At the r2SCAN meta-GGA level, the (110) surface of LaMg3 in Fm-3m shows a work function φ of 3.57 eV.